First-principles data

compound; symmetry; functional; result
Fe1 P4 Ru1; #10; DFT (r2SCAN); "average frequency weighted by the Fe partial VDOS 292 1/cm; average frequency weighted by the Ru partial VDOS 232 1/cm; average frequency weighted by the P partial VDOS 349 1/cm"
Ca3 Ge1 Se4; #25; r2SCAN+rVV10; "average frequency weighted by the Ca partial VDOS 181 1/cm; average frequency weighted by the Ge partial VDOS 101 1/cm; average frequency weighted by the Se partial VDOS 126 1/cm"
Al1 K1 S4 Si1; #82; r2SCAN+rVV10; "average frequency weighted by the K partial VDOS 129 1/cm; average frequency weighted by the Al partial VDOS 330 1/cm; average frequency weighted by the Si partial VDOS 383 1/cm; average frequency weighted by the S partial VDOS 245 1/cm"
F7 Sr1 Ta1; #11; DFT (r2SCAN); "average frequency weighted by the Sr partial VDOS 128 1/cm; average frequency weighted by the Ta partial VDOS 199 1/cm; average frequency weighted by the F partial VDOS 324 1/cm"